When rock-salt strontium oxide (at 6 GPa) is calculated with GW (G0W0 from PBE), the calculated bandgap energy is 4.87 eV. Experimentally, SrO (Fm-3m) at ambient pressure has a band gap of 5.8 eV.
We ran PBEsol on Mg1 Y1 [No. 221] (in the unit cell of YIr) and found that its electronic density of states near the Fermi level (within about 0.2 eV) is 0.788 states/eV per atom and its Fermi-surface average of v_F is 3.666 10⁵ m/s.
When AlB2-type titanium diboride is calculated with PBEsol, the intrinsic resistivity at 300 K is 6.4 μΩ·cm. In the lab, it shows a resistivity of 6.4 μΩ cm (single crystal, 298 K).
When WSiC2 [P3m1] is calculated with WC, the heat of formation is 0.29 eV/atom.